Zn<sub>2</sub>CdHg<sub>3</sub>O<sub>6</sub> in P1
functional: PBEsol
modulus of rigidity (Hill average): 12.35 GPa
E<sub>VRH</sub>: 35.63 GPa
Γ-point frequency of the computational cell's topmost phonon branch: 501.6 cm-1
mixing energy relative to ZnCd<sub>2</sub>O<sub>3</sub> and ZnHg<sub>2</sub>O<sub>3</sub> in the Cc structure: 3.131 meV atom⁻¹
ν<sub>VRH</sub>: 0.442
polycrystalline longitudinal elastic wave velocity v<sub>l</sub>: 3.700 km s⁻¹

Sr<sub>4</sub>SnGeO<sub>8</sub> in C2/m
functional: SG4
mean electronic dielectric constant ε<sub>∞</sub>: 4.036
directionally averaged long-wavelength refractive index: 2.009